Simulation summary

According to r²SCAN-D4//PBE0-D3(BJ), the gas-phase reaction AlEt3(NMe3) → AlEt3 + NMe3 (remark: this method missed its lab check) has a bond dissociation enthalpy at 298 K of 112.9 kJ/mol.

According to PBE0-D3(BJ), the gas-phase reaction Cu(acac) → Cu + acac (acac: acetylacetonato) (remark: not checked against measurements) has a bond dissociation enthalpy at 298 K of 316.8 kJ/mol and a reaction entropy at 298 K and 1 bar of 150 J/(mol K).